Relaxed structures from a DFT study of Be on Si's site next to interstitial H in SiC (P63mc)

They can include metastable forms and reference structures, such as a clean host or a free molecule. Learned potentials proposed many of the starting structures, and made any amorphous part.

A periodic cell (BeC200HSi199, charge -1), relaxed in r2SCAN:
401
Lattice="15.3894 0 0 -7.6947 13.3276 0 0 0 20.1543" pbc="T T T"
Si 0.003 0.002 0.002
Si 3.067 0.006 0.002
Si 6.166 0.006 0.002
Si 9.23 0.002 0.002
Si 12.311 0.001 0.001
Si -1.539 2.665 0
Si 1.538 2.662 0.002
Si 4.617 2.658 0.001
Si 7.695 2.662 0.002
Si 10.772 2.665 0
Si -3.078 5.332 0
Si -0.001 5.331 0.001
Si 3.078 5.329 0.001
Si 6.156 5.329 0.001
Si 9.234 5.331 0.001
Si -4.614 7.998 0.002
Si -1.542 7.998 0.002
Si 1.536 7.998 0.001
Si 4.617 7.997 0
Si 7.697 7.998 0.001
Si -6.149 10.666 0.001
Si -3.078 10.65 0.002
Si -0.007 10.666 0.001
Si 3.075 10.664 0.001
Si 6.158 10.664 0.001
C 3.07 0.005 1.851
C 6.163 0.005 1.851
C 12.311 -0.001 1.89
C -1.539 2.666 1.888
C 1.541 2.666 1.89
C 4.617 2.663 1.888
C 7.692 2.666 1.89
C 10.772 2.666 1.888
C -3.078 5.332 1.888
C 0.001 5.332 1.89
C 3.078 5.331 1.889
C 6.155 5.331 1.889
C 9.232 5.332 1.89
C -4.619 7.999 1.89
C -1.537 7.999 1.89
C 1.539 7.998 1.889
C 4.617 7.997 1.889
C 7.694 7.998 1.889
C -6.154 10.664 1.888
C -3.078 10.653 1.851
C -0.003 10.664 1.888
C 3.077 10.662 1.889
C 6.156 10.662 1.889
C -7.694 13.325 1.89
C 1.538 13.325 1.89
Be -3.078 12.439 2.009
Si 3.088 1.735 2.499
Si 6.145 1.735 2.5
Si 0.005 1.774 2.514
Si 9.228 1.774 2.514
Si 12.311 1.777 2.516
Si -1.539 4.443 2.516
Si 1.54 4.437 2.516
Si 4.617 4.432 2.516
Si 7.693 4.437 2.516
Si 10.772 4.443 2.516
Si -3.078 7.115 2.514
Si -0.005 7.112 2.516
Si 3.076 7.108 2.517
Si 6.157 7.108 2.517
Si 9.238 7.112 2.516
Si -4.586 9.804 2.499
Si -1.57 9.804 2.499
Si 1.53 9.779 2.516
Si 4.617 9.775 2.517
Si 7.703 9.779 2.516
Si 3.072 12.441 2.516
Si 6.161 12.441 2.516
Si -6.114 12.451 2.499
Si -0.042 12.451 2.5
H -3.077 12.44 3.579
C 0 1.777 4.414
C 3.078 1.77 4.414
C 6.155 1.77 4.414
C 9.234 1.777 4.414
C 12.311 1.777 4.414
C -1.539 4.443 4.414
C 1.539 4.442 4.415
C 4.617 4.44 4.415
C 7.694 4.442 4.415
C 10.772 4.443 4.414
C -3.078 7.108 4.414
C -0.001 7.109 4.415
C 3.077 7.108 4.415
C 6.156 7.108 4.415
C 9.234 7.109 4.415
C -4.611 9.777 4.414
C -1.545 9.777 4.414
C 1.536 9.775 4.415
C 4.617 9.774 4.415
C 7.697 9.775 4.415
C -6.15 12.443 4.414
C -0.006 12.443 4.414
C 3.077 12.439 4.415
C 6.156 12.439 4.415
C -3.078 12.439 4.654
Si 0.004 -0.001 5.032
Si 9.229 -0.001 5.032
Si 12.311 -0.001 5.034
Si -1.538 2.665 5.034
Si 1.542 2.663 5.032
Si 4.617 2.657 5.031
Si 7.691 2.663 5.032
Si 10.771 2.665 5.034
Si -3.078 5.333 5.034
Si 0 5.332 5.034
Si 3.078 5.329 5.034
Si 6.155 5.329 5.034
Si 9.233 5.332 5.034
Si -4.616 8.001 5.032
Si -1.54 8.001 5.032
Si 1.537 7.998 5.034
Si 4.617 7.997 5.035
Si 7.696 7.998 5.034
Si -6.149 10.666 5.031
Si -0.008 10.666 5.031
Si 3.075 10.663 5.034
Si 6.158 10.663 5.034
Si 3.054 0.014 5.085
Si 6.18 0.014 5.085
Si -3.078 10.635 5.085
C -0.001 0.001 6.928
C 9.234 0.001 6.928
C 12.311 0 6.926
C -1.539 2.666 6.927
C 1.538 2.666 6.928
C 4.617 2.664 6.928
C 7.696 2.666 6.928
C 10.772 2.666 6.927
C -3.078 5.331 6.927
C 0 5.331 6.926
C 3.078 5.331 6.927
C 6.155 5.331 6.927
C 9.233 5.331 6.926
C -4.617 7.996 6.928
C -1.54 7.996 6.928
C 1.538 7.997 6.927
C 4.617 7.997 6.927
C 7.695 7.997 6.927
C -6.155 10.663 6.928
C -0.002 10.663 6.928
C 3.077 10.662 6.927
C 6.156 10.662 6.927
C 3.064 0.008 6.966
C 6.169 0.008 6.966
C -3.078 10.647 6.966
Si 1.531 0.893 7.574
Si 4.617 0.892 7.572
Si 7.702 0.893 7.574
Si 10.773 0.888 7.555
Si 13.85 0.888 7.555
Si 0 3.555 7.555
Si 3.078 3.553 7.556
Si 6.156 3.553 7.556
Si 9.233 3.555 7.555
Si 12.311 3.554 7.555
Si -1.539 6.22 7.555
Si 1.539 6.22 7.555
Si 4.617 6.219 7.555
Si 7.694 6.22 7.555
Si 10.772 6.22 7.555
Si -3.078 8.876 7.574
Si -0.001 8.886 7.556
Si 3.077 8.886 7.555
Si 6.156 8.886 7.555
Si 9.235 8.886 7.556
Si -4.62 11.549 7.572
Si -1.537 11.549 7.572
Si 1.538 11.551 7.556
Si 4.617 11.551 7.555
Si 7.696 11.551 7.556
C 1.533 0.892 9.466
C 4.617 0.89 9.465
C 7.7 0.892 9.466
C 10.773 0.889 9.453
C 13.849 0.889 9.453
C -0.001 3.555 9.453
C 3.077 3.554 9.455
C 6.156 3.554 9.455
C 9.234 3.555 9.453
C 12.311 3.554 9.453
C -1.539 6.219 9.453
C 1.539 6.22 9.453
C 4.617 6.22 9.453
C 7.694 6.22 9.453
C 10.772 6.219 9.453
C -3.078 8.879 9.466
C -0.001 8.885 9.455
C 3.078 8.885 9.453
C 6.156 8.885 9.453
C 9.234 8.885 9.455
C -4.618 11.55 9.465
C -1.538 11.55 9.465
C 1.539 11.551 9.455
C 4.617 11.551 9.453
C 7.694 11.551 9.455
Si 3.076 0.001 10.083
Si 6.158 0.001 10.083
Si 9.236 0 10.08
Si 12.311 0 10.076
Si 15.387 0 10.08
Si -1.539 2.666 10.075
Si 1.537 2.668 10.08
Si 4.617 2.667 10.08
Si 7.696 2.668 10.08
Si 10.773 2.666 10.075
Si -3.078 5.331 10.075
Si 0 5.331 10.076
Si 3.078 5.331 10.075
Si 6.156 5.331 10.075
Si 9.234 5.331 10.076
Si -1.538 7.994 10.08
Si 1.539 7.997 10.075
Si 4.617 7.997 10.075
Si 7.695 7.997 10.075
Si 10.771 7.994 10.08
Si -3.078 10.66 10.083
Si 0.001 10.662 10.08
Si 3.078 10.662 10.075
Si 6.155 10.662 10.075
Si 9.232 10.662 10.08
C 3.077 0.001 11.97
C 6.156 0.001 11.97
C 9.235 0 11.968
C 12.311 0 11.965
C 15.387 0 11.968
C -1.539 2.666 11.965
C 1.538 2.668 11.968
C 4.617 2.667 11.968
C 7.695 2.668 11.968
C 10.773 2.666 11.965
C -3.078 5.331 11.965
C 0 5.331 11.965
C 3.078 5.332 11.965
C 6.155 5.332 11.965
C 9.233 5.331 11.965
C -1.538 7.996 11.968
C 1.539 7.997 11.965
C 4.617 7.997 11.965
C 7.694 7.997 11.965
C 10.771 7.996 11.968
C -3.078 10.661 11.97
C 0.001 10.661 11.968
C 3.078 10.662 11.965
C 6.155 10.662 11.965
C 9.232 10.661 11.968
Si -0.001 1.777 12.598
Si 3.077 1.778 12.599
Si 6.156 1.778 12.599
Si 9.234 1.777 12.598
Si 12.311 1.777 12.597
Si -1.539 4.443 12.597
Si 1.539 4.444 12.597
Si 4.617 4.444 12.597
Si 7.694 4.444 12.597
Si 10.772 4.443 12.597
Si -3.078 7.108 12.598
Si 0.001 7.108 12.597
Si 3.078 7.108 12.597
Si 6.155 7.108 12.597
Si 9.232 7.108 12.597
Si -4.618 9.773 12.599
Si -1.538 9.773 12.599
Si 1.54 9.773 12.597
Si 4.617 9.774 12.597
Si 7.693 9.773 12.597
Si -6.157 12.439 12.599
Si -3.078 12.439 12.599
Si 0.001 12.439 12.599
Si 3.079 12.439 12.597
Si 6.154 12.439 12.597
C -0.001 1.777 14.491
C 3.077 1.778 14.491
C 6.156 1.778 14.491
C 9.234 1.777 14.491
C 12.311 1.777 14.492
C -1.539 4.443 14.492
C 1.539 4.444 14.491
C 4.617 4.444 14.491
C 7.694 4.444 14.491
C 10.772 4.443 14.492
C -3.078 7.108 14.491
C 0.001 7.108 14.491
C 3.078 7.108 14.492
C 6.155 7.108 14.492
C 9.232 7.108 14.491
C -4.618 9.773 14.491
C -1.538 9.773 14.491
C 1.54 9.773 14.491
C 4.617 9.773 14.492
C 7.693 9.773 14.491
C -6.157 12.439 14.491
C -3.078 12.439 14.491
C 0.001 12.439 14.491
C 3.079 12.438 14.491
C 6.154 12.438 14.491
Si 3.077 0 15.116
Si 6.156 0 15.116
Si 9.234 -0.001 15.115
Si 12.311 0 15.117
Si 15.388 -0.001 15.115
Si -1.539 2.666 15.116
Si 1.539 2.667 15.115
Si 4.617 2.667 15.116
Si 7.694 2.667 15.115
Si 10.772 2.666 15.116
Si -3.078 5.331 15.116
Si 0 5.332 15.117
Si 3.078 5.332 15.117
Si 6.155 5.332 15.117
Si 9.233 5.332 15.117
Si -1.538 7.996 15.115
Si 1.539 7.997 15.117
Si 4.617 7.997 15.117
Si 7.694 7.997 15.117
Si 10.771 7.996 15.115
Si -6.157 10.662 15.116
Si -3.078 10.662 15.116
Si 0 10.662 15.116
Si 3.078 10.662 15.117
Si 6.155 10.662 15.117
C 3.076 0.001 16.999
C 6.157 0.001 16.999
C 9.236 -0.001 17
C 12.311 0 17.004
C 15.387 -0.001 17
C -1.539 2.666 17.004
C 1.538 2.668 17
C 4.617 2.667 17.001
C 7.695 2.668 17
C 10.772 2.666 17.004
C -3.078 5.331 17.004
C 0 5.331 17.004
C 3.078 5.332 17.004
C 6.155 5.332 17.004
C 9.233 5.331 17.004
C -1.537 7.995 17
C 1.539 7.997 17.004
C 4.617 7.997 17.004
C 7.694 7.997 17.004
C 10.77 7.995 17
C -3.078 10.661 16.999
C 0.001 10.662 17.001
C 3.078 10.662 17.004
C 6.155 10.662 17.004
C 9.232 10.662 17.001
Si 1.536 0.89 17.631
Si 4.617 0.888 17.635
Si 7.697 0.89 17.631
Si 10.772 0.888 17.636
Si 13.851 0.888 17.636
Si 0.001 3.554 17.636
Si 3.078 3.553 17.636
Si 6.155 3.553 17.636
Si 9.233 3.554 17.636
Si 12.311 3.554 17.636
Si -1.539 6.22 17.636
Si 1.539 6.22 17.637
Si 4.617 6.219 17.637
Si 7.694 6.22 17.637
Si 10.772 6.22 17.636
Si -3.078 8.882 17.631
Si -0.001 8.886 17.636
Si 3.077 8.885 17.637
Si 6.156 8.885 17.637
Si 9.234 8.886 17.636
Si -4.617 11.551 17.635
Si -1.539 11.551 17.635
Si 1.538 11.551 17.636
Si 4.617 11.551 17.637
Si 7.696 11.551 17.636
C 1.529 0.894 19.512
C 4.617 0.89 19.518
C 7.704 0.894 19.512
C 10.773 0.888 19.53
C 13.849 0.888 19.53
C -0.001 3.555 19.53
C 3.077 3.554 19.529
C 6.156 3.554 19.529
C 9.234 3.555 19.53
C 12.311 3.554 19.53
C -1.538 6.219 19.53
C 1.539 6.22 19.531
C 4.617 6.22 19.531
C 7.694 6.22 19.531
C 10.771 6.219 19.53
C -3.078 8.874 19.512
C -0.001 8.885 19.529
C 3.078 8.885 19.531
C 6.156 8.885 19.531
C 9.234 8.885 19.529
C -4.618 11.55 19.518
C -1.538 11.55 19.518
C 1.539 11.551 19.529
C 4.617 11.551 19.531
C 7.695 11.551 19.529
